Computed values

NpP (space group Fm-3m) by GGA-PBEsol → a-axis length 5.521 Å [measured: a = 5.61 Å (NaCl type)]
PdCs2H2 (space group Pnnm) by LDA → computed Eg^dir 1.763 eV
CdCaCs2I6(10-10) surface (space group P-3m1), 7.1 Å thick film by r²SCAN → computed band gap Eg 3.14 eV
calcium titanate-type Al2MgO4, P_Mg, 1 in every 10 substituted by GGA-PBEsol (remark: doubtful) → computed maximum gap around the Fermi energy 2.537 eV
HgZnTe2 (space group Pna21), (100) surface, 7.7 Å film by vdW-DF-C09 (remark: doubtful: it includes the strain energy of another functional's geometry) → specific surface energy 0.33 J/m^2
Ga2SrS4 (space group Cccm), As_S (site 1 of 2), 1 in every 32 substituted by optB88-vdW → net μ_spin per cell 1 μ_B, maximum atom-resolved spin moment 0.628 μ_B
Al2Au2Sr (space group P4/nmm) by WC → D(E) averaged from about 0.2 eV below to about 0.2 eV above EF 0.434 states/eV per atom
MnCa2Br6 (space group C2/m) by r2SCAN+rVV10 → ΔHf -2.14 eV/atom